First-principles data

WMo2C3 (P-62m) by DFT (r2SCAN) → formation energy -0.16 eV atom⁻¹